| Crystal | Symmetry | Method | Result |
|---|---|---|---|
| FeSe₂V | P2₁/c | r2SCAN+rVV10 shifted to the HSE06 gap | long-wavelength index of refraction 3.56; ion-clamped dielectric constant 12.6; refractive index n (λ = 589 nm) 3.79; birefringence Δn at long wavelengths 1.061; birefringence (λ = 589 nm) 0.879; direct-transition absorption onset at α = 1 × 10⁴ cm⁻¹ 1.00 eV |
| Li2IrSi3 | P63/mmc | r²SCAN | mean Bader basin volume V_Bader of Li 3.4 Å3; mean Bader basin volume V_Bader of Ir 26.3 Å3; mean Bader basin volume V_Bader of Si 17.2 Å3 |
| Mg₅PRh₆ | Immm | r²SCAN | unscreened free-electron (Drude) plasma energy 4.57 eV; minimum unscreened plasma energy over polarizations 4.04 eV; lowest-energy plasmon 17.48 eV; LSPR quality factor −ε′/ε″ (λ = 633 nm) 0.29; fraction of incident sunlight absorbed by an opaque specimen 40 %; visible transmittance T_vis at a film thickness of 10 nm 28 % |
| AuPdRhZn₃Zr₃ | P-6 | r²SCAN | L* value 81; a* -4; colour coordinate b* 4; chroma (C*ab) 5 |
| Y2Pd4Ga3Sn | P-4m2 | r²SCAN | average net Bader charge per Y atom 1.80 e; average net Bader charge per Pd atom -1.01 e; average net Bader charge per Ga atom 0.10 e; average net Bader charge per Sn atom 0.15 e |
| YbMnCoGe2 | I-4m2 | r²SCAN | volume 16.7 A^3/atom |
| LiS₃SeSn₂ | R-3m | r²SCAN | occupied S 3p band centre relative to EF -3.63 eV |
| C₁₆H₂₄Cl₄CuN₂ | C2 | r2SCAN+rVV10 | principal component of the electric field gradient at the nitrogen site 1.95 ×10²¹ V/m²; electric field gradient asymmetry η at the nitrogen nucleus 0.25; N quadrupolar coupling magnitude 0.965 MHz; highest NQR transition frequency for N 0.785 MHz; principal component of the electric field gradient at the copper site -10.3 ×10²¹ V/m²; electric field gradient asymmetry η at the copper nucleus 0.00 |